{"compound": "(11-20)-oriented C3NbTaTi surface", "space_group": "P3m1", "system": "4.6 Å film", "method": "DFT-LDA", "surface energy γ [J/m2]": 4.04}
{"compound": "alpha-cristobalite O2Si", "space_group": "P43212", "system": "boron on the silicon site (B_Si), 12.5% B", "method": "BLYP", "computed width of the largest electronic gap close to EF [eV]": 5.256, "computed occupied-unoccupied gap [eV]": 0.120, "measured": "undoped O2Si (phase not stated): band gap 9.0 eV (indirect)"}
{"compound": "(111)-oriented NiSi2 surface", "space_group": "Fm-3m", "system": "12.6 Å film", "method": "GGA-PBE", "surface energy γ [J/m2]": 0.99}
{"compound": "(11-20)-oriented wurtzite AlSb surface", "system": "6.6 Å film", "method": "GGA-PBE", "average nearest-neighbor distance [Å]": 2.675, "slab thickness between the outermost nuclei [Å]": 4.875, "separation of the closest pair of atoms [Å]": 2.654}